{"compound": "BeMg₄O₂₅Si₁₀", "space_group": "Cmme", "system": "temperature: 300", "method": "self-consistent phonons (a learned potential corrected by r²SCAN, on DFT's structure as the potential relaxed it when warm)", "lowest static mode wavenumber in the superlattice at 300 K from SCPH using an r2SCAN-corrected machine-learned force field [cm⁻¹]": 17, "SCPH static frequency of the lowest cell-doubling phonon at 300 K with an r2SCAN-corrected MLIP [cm⁻¹]": 17, "static ω(Γ) of the lowest optical branch at T = 300 K (SCPH, ML potential corrected to r2SCAN) [cm⁻¹]": 29, "anharmonicity score σ^A with quantum zero-point fluctuations at 300 K from SCPH using an r2SCAN-corrected machine-learned potential": 0.20, "volume at 300 K from SCPH with an r2SCAN-corrected machine-learned potential [Å^3/atom]": 14.09, "vibrational free energy at 300 K from SCPH with an r2SCAN-corrected potential [meV per atom]": 78.9}
{"compound": "antiperovskite BiMg₃N", "system": "temperature: 600, bands: hse06, carriers: holes, doping: 19", "method": "r²SCAN's bands fitted to HSE06's (with spin-orbit coupling)", "energy gap Eg of the band structure used, at the HSE06+SOC level [eV]": 0.82}